Simulation summary

Calculations on AlN (space group P63mc) (WZ, (10-10)[0001] shear loading, other σ_ij = 0) with DFT (PBEsol) (remark: past the first instability in r2SCAN) yield a true shear stress (at 28% shear strain) of 25.6 GPa, a true shear stress (at 29.3% shear strain) of 25.8 GPa and a true shear stress (at 31.5% shear strain) of 25.4 GPa.
Calculations on intermediate 1 in the scission of the In-P bond of InP (cluster model In(OH)2(H2O)-PH2) by the HF2⁻ anion in an aqueous medium (3 further explicit waters, etchant at 1 mol/L, a path on which the metal first binds the new group; at this point: with the bond whole and a new group other than water on the metal) with B3LYP-D4/C-PCM yield a In-P distance (bond to the leaving group) of 2.510 Å, a In-F distance (new bond) of 2.158 Å and an angle between the new bond and the bond to the leaving group of 100 degrees.
Calculations on the reaction HI* → H* + I* on Al/Ni-terminated NiAl(110) precovered with 4.3 I per nm² (lateral cell area: 0.94 nm²) with rev-vdW-DF2 yield a I-H distance in the transition state (breaking bond) of 1.95 Å, a magnitude of the transition state's imaginary frequency (rigid slab) of 7 cm-1, a net Bader charge on the adsorbate in the transition state of -0.33 e and a zero-point correction to the forward barrier of -0.06 eV.
With HSE06 on r²SCAN geometries, we obtain for an O atom (bonded to 2 In, 1 Ga and 1 Zn at 1.88 to 2.25 Å) in a-InGaZnO4 (cooling rate 3 K/ps) (undefected host, quenched structure no. 4) (remark: such values missed their lab check; a learned potential made the glass) a quadrupole coupling C_Q of ¹⁷O of 2.10 MHz.
With HSE06-D3(BJ)//r²SCAN+rVV10, we obtain for H2 adsorbed on methylated amorphous SiO2 (a model of SiOCH), with 2.8 Si-CH3 and 1.4 OH per nm², carrying the product of O-H* + Ru(PhEt)(Et-chd) → O-Ru(PhEt)(Et-chd·H)* (slab cell with a surface area of 1.45 nm²) (remark: not checked against measurements; one patch of a glass that a learned potential made; the slab may have a lower form) a molecular adsorption energy (negative if bound) of -0.07 eV.
With HSE06 hybrid DFT, we obtain for the Ga-vacancy pair (GaSi–VSi) in diamond cubic Si (space group Fd-3m) (total spin moment of 0 μB in the +1 charge state and 1 μB in the 0 charge state) a transition level above valence band (+1/0) of 0.26 eV and a transition level below conduction band (+1/0) of 0.88 eV.
With B2GP-PLYP-D3(BJ)//ωB97X-D3(BJ), we obtain for the gas-phase dissociative electron attachment e⁻ + B(SMe)3 → B(SMe)2 + SMe⁻ (remark: not checked against measurements) a thermochemical threshold energy at 0 K of 2.46 eV.
Calculations on B_i diffusion in hafnon (HfSiO4) (path: the lowest for long-range travel along one line, charge -1) with r2SCAN meta-GGA (remark: a rival form or path lies close; a doubtful electronic state; not checked against measurements) yield a migration barrier at a hydrostatic volume change of -1.5% of 1.132 eV, a migration barrier at a hydrostatic volume change of +1.5% of 1.477 eV, a migration barrier at -2% biaxial strain in the (001) plane of 0.866 eV, a migration barrier at +2% biaxial strain in the (001) plane of 1.657 eV, a migration barrier at -1% strain under uniaxial stress along [100] in the most favourable orientation of 1.185 eV and a migration barrier at +1% strain under uniaxial stress along [100] in the most favourable orientation of 1.379 eV.
With rev-vdW-DF2, we obtain for RuCl2(CO)/Ru(0001) (remark: this method missed its lab check; some starts fell apart, so it may be short-lived) a formation energy (against Ru(s), CH4(g), H2O(g), HCl(g) and H2(g)) of -0.58 eV.
With DD-r²SCAN, we obtain for substitutional W on the Hf site (WHf) in monoclinic HfO2 (total spin moment of 2 μB in the 0 charge state and 3 μB in the -1 charge state) (remark: such barriers missed their lab check, and real ones can be far lower) a classical capture barrier from the configuration-coordinate curves (electron capture at charge 0) of 0.01 eV and a Marcus capture barrier (electron capture at charge 0) of 0.00 eV.
With a collision-limit estimate on PBE0-D3(BJ), we obtain for the gas-phase reaction FeI3 → FeI2 + I (remark: not checked against measurements) a log10 of an upper bound on the high-pressure rate constant in s⁻¹ (200 °C) of 1.2, a log10 of an upper bound on the high-pressure rate constant in s⁻¹ (300 °C) of 3.7 and a log10 of an upper bound on the high-pressure rate constant in s⁻¹ (400 °C) of 5.5.
With HSE06 hybrid DFT, we obtain for substitutional Sc on the In site (ScIn) in cubic InP (space group F-43m) (chemical potentials referenced to the elemental phases) (remark: a hybrid suits this metal reservoir poorly; not checked against measurements) a formation energy with Fermi level in mid gap of -1.46 eV, a most stable charge with Fermi level in mid gap of 0.00 e and a formation energy with Fermi level at valence band top (charge 0) of -1.46 eV.
Calculations on an isolated pair of neutral In and Bi atoms (lowest electronic state found) with scalar-relativistic r²SCAN yield a highest occupied orbital energy (2.6 Å apart) of -4.50 eV.
Calculations on CH3CHCH2 adsorbed on O-precovered Ir(211) with 3.7 O atoms per nm² (lateral cell area: 1.09 nm²) with optB88-vdW//rev-vdW-DF2 (remark: the same calculation in rev-vdW-DF2 missed its lab check on clean surfaces) yield an adsorption energy (negative if bound) of -1.31 eV and a change in adsorption energy from the clean surface (positive if weaker) of 0.65 eV.
With PBEsol + Boltzmann transport with a constant relaxation time, we obtain for HfCuSi (space group Pnma) (r2SCAN structure, axes b < a < c) (remark: the same calculation in r2SCAN missed its lab check on Hall coefficients for a constant mean free path) an ordinary weak-field Hall coefficient at 295 K (negative if electron-like) (field along a) of 3.14 ×10⁻¹⁰ m³/C, an ordinary weak-field Hall coefficient at 295 K (negative if electron-like) (field along b) of 3.78 ×10⁻¹⁰ m³/C, an ordinary weak-field Hall coefficient at 295 K (negative if electron-like) (field along c) of 2.74 ×10⁻¹⁰ m³/C and an ordinary weak-field Hall coefficient at 295 K (negative if electron-like) (averaged over directions) of 3.22 ×10⁻¹⁰ m³/C.
With transition-state theory on HSE06-D3(BJ)//r²SCAN+rVV10, we obtain for the reaction Ru(C6H6)(chd) → Ru(C6H6)* + chd (Ru(C6H6)(chd) = (benzene)(1,3-cyclohexadiene)ruthenium) at a full inhibitor layer of acetylacetone (enol) (bound by Hacac + NH2* → C5H7O2* + NH3; 3.4 per nm²) on amorphous Si3N4 film surface with NH2 and NH site densities of 4.3 and 4.3 nm⁻², respectively (1.16 nm² supercell, gas pressure 10 Pa) (remark: not checked against measurements; a structure isn't fully relaxed; from a constrained structure, not a true saddle; its edge-sharing tetrahedra may be unusually reactive; one patch of a glass that a learned potential made; other bonds change too; the final products' energy is unknown; the slab has a lower form; with estimated vibrations) a log10 of the net rate per site in s⁻¹, ignoring competing reactions (150 °C) of -84.0, a log10 of the net rate per site in s⁻¹, ignoring competing reactions (250 °C) of -68.1 and a log10 of the net rate per site in s⁻¹, ignoring competing reactions (350 °C) of -57.3.
Calculations on substitutional Y on the Ru site (YRu) in B2 AlRu with RPBE (remark: not checked against measurements) yield a relaxation volume of 15.0 Å³, a slope of the formation energy with tensile biaxial strain in the (001) plane of -192 meV/% and a slope of the formation energy with tensile strain under uniaxial stress along [100] of -66 meV/%.
Calculations on Ru adatom on free-standing graphene with a H-passivated six-atom pore (one ring missing), one H on each of the 6 rim atoms with RPBE on r²SCAN+rVV10 geometries (remark: the same calculation in r2SCAN+rVV10 missed its lab check; a lower state that displaces an atom of the sheet isn't counted; a site away from the opening is lower) yield a binding energy (at its deepest site, against the free atom, positive if bound) of 1.28 eV and an energy relative to an adatom on the pristine sheet (at its deepest site) of -0.37 eV.
With r²SCAN + Kubo-Greenwood on PBEsol geometries, we obtain for random substitution of copper by phosphorus in Cu (space group Fm-3m) (2.9 defects per 100 lattice sites, static lattice, directionally averaged) (remark: not checked against measurements) a residual resistivity of 16.7 μΩ cm and a residual resistivity per defect concentration of 5.8 μΩ cm per % of sites.
Calculations on pseudomorphic Ir on bare TiN(100) with rev-vdW-DF2 (remark: the same calculation in r2SCAN+rVV10 missed its lab check on wetting) yield an energy per atom to add monolayer 1 from the unstrained bulk metal (negative if it wets) of 1.56 eV, an energy per atom to add monolayer 2 from the unstrained bulk metal of 0.36 eV, an energy per atom to add monolayer 3 from the unstrained bulk metal of 0.22 eV, a change in surface energy from the first monolayer, against the bulk metal of 2.80 J/m² and a binding energy per atom of the first monolayer against free atoms (positive if bound) of 6.15 eV.
Calculations on an O vacancy near the interface of HfO2/SiO2 on Si(001) (0.2 Å into the Si from interface 4, the lower (001) face of Si against SiO2, at a site bonded to 2 Si) with HSE06 hybrid DFT (remark: one site in one model; one charge is only metastable; this method missed its lab check) yield a transition level above valence band of Si (0/-2) of 1.97 eV, a transition level below conduction band of Si (0/-2) of -0.84 eV, a transition level above valence band of amorphous HfO2 (0/-2) of 5.19 eV, a transition level below conduction band of amorphous HfO2 (0/-2) of 0.37 eV, a transition level above valence band of amorphous SiO2 (0/-2) of 5.74 eV and a transition level below conduction band of amorphous SiO2 (0/-2) of 1.73 eV.
Calculations on the reaction pyrrole → NC4H4* + H* (by N-H scission) on a-Al2O3 (7.2 OH/nm²) (slab cell with a surface area of 1.11 nm²) with rev-vdW-DF2//r²SCAN+rVV10 (remark: not checked against measurements; one patch of a glass that a learned potential made; the slab has a lower form) yield a reaction energy (from the separated reactants to the adsorbed products) of 0.57 eV.
Calculations on monolayer GeS (SnS type) (at +1% biaxial strain, in a form with the cell's two metals shifted opposite ways, on the polar form's lattice) with DFT-LDA (remark: not checked against measurements) yield an energy relative to the polar form of 95.43 meV per 4-atom cell.
With PBEsol + Landauer transport, we obtain for S at the Σ7 (321)[-111] symmetric tilt grain boundary in bcc Mo (interstitial, 5.38 solute atoms per nm²) (remark: the same calculation in r2SCAN missed its lab check on pure metals' clean boundaries; may not be converged) a specific resistance added to the clean boundary's of 0.274 fΩ m², a specific resistance of 1.01 fΩ m², a mean electron reflection probability of 55.5 % and a Landauer conductance per area of 0.5483 ×10¹⁵ S/m².